DFT results

Task: estimate the rigid-ion Morse (force field) result for SrCaSn2O6 (Fm-3m) (remark: without LO-TO splitting).
Answer: maximum zone-center phonon frequency (no LO-TO splitting) 911 cm⁻¹